* Pt2Zn2SnSb (space group P-4m2): r2SCAN+rVV10 enthalpy of formation -0.5 eV/atom
* InAlSb2 (space group P-4m2): r2SCAN+rVV10 enthalpy of formation -0.2 eV/atom